Calculated properties

MPB, on r2SCAN with the gap of HSE06 predicts that Ca3Lu2Ta2Mo3O20 (#13) has a shortest wavelength at which a waveguide's dispersion is anomalous of 586 nm.
MPB, on r2SCAN with the gap of HSE06 gives alpha-quartz silica (#154) a shortest wavelength at which a waveguide's dispersion is anomalous of 713 nm.
MPB, on r2SCAN with the gap of HSE06 predicts that AlSiS3 (#36) (gap: HSE06) has a shortest wavelength at which a waveguide's dispersion is anomalous of 631 nm.
MPB, on r2SCAN with the gap of G0W0 from r2SCAN predicts that SnGe2O6 (P42/mnm) (gap: G0W0) has a shortest wavelength at which a waveguide's dispersion is anomalous of 518 nm.
MPB, on r2SCAN with the gap of HSE06 predicts that β-barium tetraborate has a shortest wavelength at which a waveguide's dispersion is anomalous of 470 nm.
MPB, on r2SCAN with the gap of HSE06 gives calcium silicon nitride (CaSiN2) (#19) a shortest wavelength at which a waveguide's dispersion is anomalous of 577 nm.
MPB, on r2SCAN with the gap of HSE06 predicts that barium hexatitanate (BaTi6O13) (#2) has a shortest wavelength at which a waveguide's dispersion is anomalous of 640 nm.
MPB, on r2SCAN+rVV10 with the gap of HSE06 gives B8AsP (#160) (remark: the shortest wavelength that was tried) a shortest wavelength at which a waveguide's dispersion is anomalous of 560 nm.
MPB, on r2SCAN with the gap of HSE06 predicts that LiSr3Y3Sn5O18 (#11) has a shortest wavelength at which a waveguide's dispersion is anomalous of 587 nm.
MPB, on r2SCAN with the gap of HSE06 predicts that GaAl2BO6 (#62) has a shortest wavelength at which a waveguide's dispersion is anomalous of 503 nm.